Crystal	Symmetry	Case	Method	Computed band gap [eV]
Ta2Mo3	Fmmm	(010) surface, 9.2 Å thick film	DFT-PBE	0.00